Computed values

PBEsol predicts that GaAl3O6 (R3) has a ρ_calc of 4.631 g cm⁻³, a mean nearest-neighbor separation of 1.873 Å, a length of lattice vector a of 4.832 Å, a c-axis length of 13.12 Å and an average of the 6 shortest interatomic distances from the Ga site of 2.002 Å.

PBE gives La2LuScO6 (Cm) a ρ_calc of 6.238 g cm⁻³, a mean nearest-neighbor separation of 2.176 Å, a length of lattice vector a of 13.07 Å, a unit-cell parameter b of 3.768 Å, a c-axis length of 6.512 Å and a β (conventional cell) of 99.76 °.

r2SCAN predicts that HfGeO4 (P4/mmm) has a ρ_calc of 8.797 g cm⁻³, a mean nearest-neighbor separation of 2.111 Å, a length of lattice vector a of 3.475 Å, a c-axis length of 4.925 Å and an average of the 8 shortest interatomic distances from the Ge site of 2.102 Å.

PBEsol gives RbBr (F-43m) a ρ_calc of 2.458 g cm⁻³, a mean nearest-neighbor separation of 3.311 Å, a length of lattice vector a of 7.645 Å and a smallest separation between any rubidium atom and another atom of 3.311 Å. In experiments on RbBr (Fm-3m), the density is 3.35 g/cm³ (single crystal, 300 K).